amorphous SiO2 film surface with an areal OH density of 4.1/nm², reaction O-H* + SiH4 → O-SiH3* + H2, 1.45 nm² slab cell, gas phase at 10 Pa; transition-state theory on HSE06-D3(BJ)//r2SCAN+rVV10 (remark: r2SCAN+rVV10 missed its lab check on sticking probabilities; one patch of a glass that a learned potential made; the slab has a lower form); log10(r_net / s⁻¹) per site at 150 °C, competing reactions neglected -12.7; log10(r_net / s⁻¹) per site at 250 °C, competing reactions neglected -10.1; log10(r_net / s⁻¹) per site at 350 °C, competing reactions neglected -8.3; log10(r_net / s⁻¹) per site at 450 °C, competing reactions neglected -7.0
a-Si3N4 slab terminated by NH2 (4.3 nm⁻²) and NH (4.3 nm⁻²), reaction N-H* + Ru(EtCp)(NC4H4) → N-Ru(EtCp)* + pyrrole (Ru(EtCp)(NC4H4) = (ethylcyclopentadienyl)(pyrrolyl)ruthenium), 1.16 nm² slab cell, gas phase at 10 Pa; transition-state theory on r2SCAN+rVV10 (remark: this method missed its lab check on sticking probabilities; its edge-sharing tetrahedra may be unusually reactive; one patch of a glass that a learned potential made; the slab has a lower form); log10(r_net / s⁻¹) per site at 150 °C, competing reactions neglected -14.2; log10(r_net / s⁻¹) per site at 250 °C, competing reactions neglected -10.8; log10(r_net / s⁻¹) per site at 350 °C, competing reactions neglected -8.4; log10(r_net / s⁻¹) per site at 450 °C, competing reactions neglected -6.8
bare W(110) surface, reaction [C3H7O]* + Hf(NMe2)4 → NMe2* + [C3H7O]Hf(NMe2)3 (Hf(NMe2)4 = tetrakis(dimethylamido)hafnium) at a full inhibitor layer of isopropanol (bound by iPrOH → C3H7O* + ½ H2; 4.0 per nm²), less one molecule per cell,, 1.48 nm² slab cell, gas phase at 10 Pa; transition-state theory on optB88-vdW//r2SCAN+rVV10 (remark: not checked against measurements; from a constrained structure, not a true saddle; with estimated vibrations); log10(r_net / s⁻¹) per site at 150 °C, competing reactions neglected -13.2; log10(r_net / s⁻¹) per site at 250 °C, competing reactions neglected -11.9; log10(r_net / s⁻¹) per site at 350 °C, competing reactions neglected -11.1
H-terminated Ru(0001) with one H atom in every fcc hollow, reaction MoO2Cl2 → MoOCl2* + O*, 1.01 nm² slab cell, gas phase at 10 Pa; transition-state theory on rev-vdW-DF2//r2SCAN+rVV10 (remark: this method missed its lab check on sticking probabilities; another reaction may be faster; the product can fall back, so it assumes a further step that takes 1 s); log10(r_net / s⁻¹) per site at 150 °C, competing reactions neglected -19.3; log10(r_net / s⁻¹) per site at 250 °C, competing reactions neglected -18.1; log10(r_net / s⁻¹) per site at 350 °C, competing reactions neglected -17.2; log10(r_net / s⁻¹) per site at 450 °C, competing reactions neglected -16.6